Calculated properties

SrPdF$_{6}$ in No. 148 by DFT-r2SCAN (remark: without LO-TO splitting) => top zone-centre optical mode 590 cm^-1